Simulation summary

r2SCAN+rVV10 gives monoclinic C10H8Cl2O3 in Cc, no. 9 an average electron effective mass of 7.20 m₀.